- Sc3CuAl3Ge2 in P-62m: r2SCAN EFG tensor eigenvalue V_zz for Ge -7.03 ×10²¹ V/m², (V_xx − V_yy)/V_zz at the Ge site 0.00, absolute value of eQV_zz/h at the germanium nucleus 33.3 MHz, highest Ge NQR frequency 5.55 MHz